| compound | symmetry | method | result |
|---|---|---|---|
| VPd15B8 | Cm | LDA | density 9.94 g/cm³; energy above competing phases 125 meV/atom; states at Fermi level 0.41 per eV per atom |
| Ho2Li2Zn15 | R-3m, #166 | r2SCAN+rVV10 | density 7.61 g/cm³; energy above competing phases -6 meV/atom; states at Fermi level 0.32 per eV per atom |
| BaGeO9Si3 | P-6c2, #188 | r2SCAN+rVV10 | density 4.06 g/cm³; energy above competing phases -20 meV/atom; cohesive energy 6.23 eV/atom |
| Pd16CdSi15 | Cm | r2SCAN | density 7.76 g/cm³; energy above competing phases 10 meV/atom; cohesive energy 4.77 eV/atom; states at Fermi level 0.23 per eV per atom |
| CuGa2Ta | I4/mmm, #139 | r2SCAN | density 10.58 g/cm³; energy above competing phases 296 meV/atom; cohesive energy 4.33 eV/atom; states at Fermi level 0.75 per eV per atom |
| IrNi3 | I4/mmm, #139 | r2SCAN | density 13.19 g/cm³; energy above competing phases 24 meV/atom; cohesive energy 5.26 eV/atom; states at Fermi level 1.12 per eV per atom |
| O15Pb5Ti3Zr2 | Pmm2, #25 | r2SCAN+U | density 7.76 g/cm³; energy above competing phases 27 meV/atom |
| F8Li2Mn3 | P4332, #212 | r2SCAN+U | density 3.45 g/cm³; energy above competing phases 41 meV/atom |